Computed values

Compound, Symmetry, System, Theory, Mean radial displacement of the defect's first coordination shell (positive outward) [Å], Maximum host-atom displacement [Å]
TaMoCN, P3m1, "neutral carbon-on-nitrogen antisite defect (next to 6 Ta), 32-atom cell", r2SCAN meta-GGA, -0.004, 0.029
Ag11CuSn3Sb, Pmm2, "neutral antimony-on-silver antisite defect (site 5 of 6), 32-atom cell", r2SCAN meta-GGA, 0.087, 0.224